Calculated properties

Formula, Functional, Remark, Result
cubic Mg2Sn(111) on a β-YSF(0001) substrate, r²SCAN+rVV10, -, work of separation 0.89 J/m²; shortest distance across 1.91 Å; interface dipole -1.01 eV
tetragonal ZnSnAs2(110) on a cubic GaAs(110) substrate, r²SCAN+rVV10, -, work of separation 1.63 J/m²; shortest distance across 2.42 Å; interface dipole -0.02 eV
orthorhombic BaTiO3(100) on a tetragonal LaOF(001) substrate, r²SCAN+rVV10, -, work of separation 2.05 J/m²; shortest distance across 1.91 Å; interface dipole -1.08 eV
rhombohedral Bi(01-12) on a tetragonal Ni3P(101) substrate, r²SCAN+rVV10, -, work of separation 1.81 J/m²; shortest distance across 2.65 Å; contact potential -0.97 eV
R-3m GaGeTe(0001) on P21/m HfS3(001), r²SCAN+rVV10, -, work of separation 0.28 J/m²; shortest distance across 3.77 Å; interface dipole -0.05 eV
tetragonal Si3Ge(112) [diamond structure (110)] on a tetragonal HgCdTe2(100) [zincblende (110)] substrate, r²SCAN+rVV10, -, work of separation 1.22 J/m²; shortest distance across 2.42 Å; interface dipole 0.37 eV
rhombohedral Sb(0001) on a cubic SrTiO3(110) substrate, r²SCAN+rVV10, this method failed a lab check: work of separation, work of separation 0.35 J/m²
rock-salt GdSb(100) on a MoSi2-type OsAl2(001) substrate, r²SCAN+rVV10, this method failed a lab check: work of separation, work of separation 1.58 J/m²
Pm-3m PrCd(100) on Cmc21 Ca3Ti2O7(100), r²SCAN+rVV10, this method failed a lab check: work of separation, work of separation 1.91 J/m²
orthorhombic TiGe2(010) on a hexagonal Zr(0001) substrate, r²SCAN+rVV10, -, work of separation 3.24 J/m²; shortest distance across 2.65 Å; contact potential 0.34 eV
Pm-3m FeCo(110) on Pmc21 ScAlN2(110) [wurtzite (10-10)], r²SCAN+rVV10, this method failed a lab check: work of separation, work of separation 2.42 J/m²
orthorhombic Si2N2O(110) on an orthorhombic ScAlN2(010) [wurtzite (10-10)] substrate, r²SCAN+rVV10, -, work of separation 3.48 J/m²; shortest distance across 1.78 Å; interface dipole 2.83 eV
monoclinic SrSiO3(11-1) on a monoclinic As2Se3(010) substrate, r²SCAN+rVV10, -, work of separation 0.28 J/m²; shortest distance across 2.07 Å; interface dipole -0.29 eV
orthorhombic BaTiO3(100) on an orthorhombic InGaN2(100) [wurtzite (11-20)] substrate, r²SCAN+rVV10, -, work of separation 2.69 J/m²; shortest distance across 1.97 Å; interface dipole 0.53 eV
cubic ScS(100) on a monoclinic Ga2O3(100) substrate, r²SCAN+rVV10, this method failed a lab check: work of separation, work of separation 0.65 J/m²
Pm-3m LaPd3(100) on Pnma BiCuS2(001), r²SCAN+rVV10, this method failed a lab check: work of separation, work of separation 1.75 J/m²